Simulation summary

DD-RSH-CAM run on silicon carbodiimide nitride (Aea2), platinum substituting for carbon (remark: spin-orbit coupling matters here, and is left out; less sure for a partly filled d or f shell) finished: (0/+) level relative to the valence band maximum = 1.86 eV, (0/+) level's depth below the conduction band minimum = 5.60 eV, (−/0) level relative to the valence band maximum = 3.82 eV, (−/0) level's depth below the conduction band minimum = 3.64 eV, (2−/−) level relative to the valence band maximum = 4.66 eV, (2−/−) level's depth below the conduction band minimum = 2.80 eV
DFT-HSE06 run on carbon (Fd-3m), defect pair of oxygen at a substitutional site and beryllium at a substitutional site, net spin 1 μB at charge -1 and 0 μB at charge -2 finished: (2−/−) level relative to the valence band maximum = 4.56 eV, (2−/−) level's depth below the conduction band minimum = 0.74 eV
r²SCAN with HSE06 band edges run on tetragonal PbTiO3 (P4mm), Ir on Pb's site (remark: spin-orbit coupling matters here, and is left out; less sure for a partly filled d or f shell; the host's gap is unsure) finished: (2+/3+) level relative to the valence band maximum = 0.36 eV, (2+/3+) level's depth below the conduction band minimum = 2.69 eV, (+/2+) level relative to the valence band maximum = 0.67 eV, (+/2+) level's depth below the conduction band minimum = 2.38 eV, (0/+) level relative to the valence band maximum = 1.00 eV, (0/+) level's depth below the conduction band minimum = 2.06 eV
DD-RSH-CAM run on magnesium aluminate spinel, tungsten interstitial (remark: a lower state may be missing; the guest may have taken a host atom's site; spin-orbit coupling matters here, and is left out; less sure for a partly filled d or f shell; the host's gap may be too wide; this method missed its lab check) finished: (4+/5+) level relative to the valence band maximum = 3.08 eV, (4+/5+) level's depth below the conduction band minimum = 6.16 eV
dielectric-dependent range-separated hybrid r²SCAN run on Au adatom on a freestanding BiOCl monolayer (remark: depends on the cell's size; the same atoms are lower as another defect; one charge is never the lowest in HSE06 (negative U); such values missed their lab check) finished: (−/0) level relative to the valence band maximum = 2.98 eV, (−/0) level's depth below the conduction band minimum = 1.95 eV, ε(0/-1) vs. vacuum = -5.83 eV
DFT-r2SCAN run on cubic boron nitride, defect pair of silicon substituting for boron and magnesium substituting for boron, in its lowest form at each charge (remark: one charge would lose its carrier to a band; not checked against measurements) finished: (0/+) level relative to the valence band maximum = -0.19 eV, dε(+1/0)/dP, referenced to the VBM = 0 meV/GPa, pressure coefficient of E_C − ε(+1/0) = 3 meV/GPa
DD-RSH-CAM run on rhombohedral bismuth selenide, boron substituting for selenium, on the 3a site with 6 Bi neighbours at a mean 3.07 Å (remark: spin-orbit coupling matters here, and is left out; a charge may not be stable; this method missed its lab check) finished: (3−/3+) level relative to the valence band maximum = 0.73 eV, (3−/3+) level's depth below the conduction band minimum = 0.01 eV
r²SCAN with HSE06 band edges + a polaron self-interaction correction run on cubic scandium oxide, lithium substituting for scandium, on the 8a site with 6 O neighbours at a mean 2.12 Å (remark: the host's gap may be too narrow; the carriers probably lie mostly on the host's atoms) finished: (2−/−) level relative to the valence band maximum = 1.32 eV, (2−/−) level's depth below the conduction band minimum = 4.38 eV
DFT-r2SCAN run on HZO (Pc), defect pair of scandium substituting for hafnium and carbon substituting for oxygen, an ordered alloy, in its lowest form at each charge (remark: the pair may not be bound; its two charges lie on unlike sites or axes; not checked against measurements) finished: (3−/−) level relative to the valence band maximum = 2.62 eV, dε(-1/-3)/dP, referenced to the VBM = 12 meV/GPa, pressure coefficient of E_C − ε(-1/-3) = 1 meV/GPa
DD-r²SCAN run on tetragonal strontium titanate, osmium substituting for titanium, net spin 1 μB at charge +3 and 2 μB at charge +2 (remark: depends on the cell's size; may include a distortion of the host itself) finished: (2+/3+) level relative to the valence band maximum = 1.16 eV, (2+/3+) level's depth below the conduction band minimum = 2.60 eV
HISS run on silicon, defect pair of a chlorine interstitial and germanium at a substitutional site, net spin 0 μB at charge +1 and 1 μB at charge 0 (remark: the pair isn't bound at some charges; this method missed its lab check) finished: (0/+) level relative to the valence band maximum = 1.37 eV, (0/+) level's depth below the conduction band minimum = 0.05 eV
r²SCAN+rVV10 with HSE06 band edges run on stibnite antimony trisulfide, gold substituting for antimony, on the 4c site with 6 S neighbours at a mean 2.84 Å (remark: spin-orbit coupling matters here, and is left out; less sure for a partly filled d or f shell) finished: (2−/0) level relative to the valence band maximum = 0.84 eV, (2−/0) level's depth below the conduction band minimum = 0.98 eV
DD-RSH-CAM + a hydrogenic model with r²SCAN's band mass run on YAl3N4 (Cm), interstitial Li, an ordered alloy (remark: a lower state may be missing; this method missed its lab check) finished: (0/+) level relative to the valence band maximum = 4.22 eV, (0/+) level's depth below the conduction band minimum = 0.04 eV
DD-RSH-CAM run on B-niobium pentoxide, barium substituting for niobium finished: (3−/−) level relative to the valence band maximum = 2.88 eV, (3−/−) level's depth below the conduction band minimum = 1.94 eV
DD-r²SCAN run on sinoite (disilicon dinitride oxide), titanium substituting for silicon, net spin 2 μB at charge -2 and 1 μB at charge -3, in a metastable form at charge -2 (remark: one charge is never the lowest (negative U)) finished: (3−/2−) level relative to the valence band maximum = 4.86 eV, (3−/2−) level's depth below the conduction band minimum = 3.18 eV
DFT-HSE06 run on 4H-silicon carbide, defect pair of a vacant silicon site and sulfur substituting for carbon, in its lowest form at each charge (remark: the spin is unsure; its two charges lie on unlike sites or axes; not checked against measurements) finished: (0/+) level relative to the valence band maximum = 1.34 eV, dε(+1/0)/dP, referenced to the VBM = -5 meV/GPa, pressure coefficient of E_C − ε(+1/0) = 7 meV/GPa
r²SCAN with HSE06 band edges run on zinc-blende ZnS, molybdenum interstitial (remark: a lower state may be missing; less sure for a partly filled d or f shell; the host's gap may be too narrow) finished: (+/2+) level relative to the valence band maximum = 1.64 eV, (+/2+) level's depth below the conduction band minimum = 1.74 eV, (0/+) level relative to the valence band maximum = 2.49 eV, (0/+) level's depth below the conduction band minimum = 0.88 eV
DD-r²SCAN run on beta-silicon nitride, defect pair of aluminum substituting for silicon and aluminum substituting for silicon, in its lowest form at each charge (remark: not checked against measurements) finished: (−/0) level relative to the valence band maximum = 0.80 eV, dε(0/-1)/dP, referenced to the VBM = 17 meV/GPa, pressure coefficient of E_C − ε(0/-1) = -3 meV/GPa
r²SCAN with HSE06 band edges run on luzonite Ga3AlAs4, tantalum substituting for gallium, an ordered alloy (remark: spin-orbit coupling matters here, and is left out; less sure for a partly filled d or f shell; a charge may not be stable) finished: (+/2+) level relative to the valence band maximum = 0.25 eV, (+/2+) level's depth below the conduction band minimum = 1.42 eV
DFT-r2SCAN run on cadmium telluride, lead substituting for cadmium, net spin 0 μB at charge +2 and 1 μB at charge +1 (remark: one charge would lose its carrier to a band; this method missed its lab check) finished: (+/2+) level relative to the valence band maximum = -0.18 eV, (+/2+) level's depth below the conduction band minimum = 1.35 eV
DFT-HSE06 run on orthorhombic strontium bismuth tantalate (Cmc2_1), cobalt interstitial (remark: a lower state may be missing; less sure for a partly filled d or f shell; the host's gap is unsure; this method missed its lab check) finished: (3+/4+) level relative to the valence band maximum = 0.98 eV, (3+/4+) level's depth below the conduction band minimum = 2.78 eV, (2+/3+) level relative to the valence band maximum = 1.73 eV, (2+/3+) level's depth below the conduction band minimum = 2.03 eV, (+/2+) level relative to the valence band maximum = 2.81 eV, (+/2+) level's depth below the conduction band minimum = 0.94 eV
DFT-r2SCAN run on zinc-blende SiGe (F-43m), P on Ge's site next to a vacancy of Si, an ordered alloy, net spin 0 μB at charge +1 and 1 μB at charge 0 (remark: one charge would lose its carrier to a band; this method missed its lab check) finished: (0/+) level relative to the valence band maximum = -0.02 eV, (0/+) level's depth below the conduction band minimum = 0.79 eV
DFT-HSE06 run on wurtzite BeO (P63mc), Ir on Be's site (remark: spin-orbit coupling matters here, and is left out; less sure for a partly filled d or f shell; the host's gap may be too narrow) finished: (2+/3+) level relative to the valence band maximum = 0.84 eV, (2+/3+) level's depth below the conduction band minimum = 8.72 eV, (+/2+) level relative to the valence band maximum = 2.18 eV, (+/2+) level's depth below the conduction band minimum = 7.39 eV, (0/+) level relative to the valence band maximum = 3.97 eV, (0/+) level's depth below the conduction band minimum = 5.59 eV
DFT-HSE06 run on gallium phosphide, strontium substituting for gallium (remark: not converged with the cell's size; not checked against measurements) finished: (0/+) level relative to the valence band maximum = 0.35 eV, (0/+) level's depth below the conduction band minimum = 1.91 eV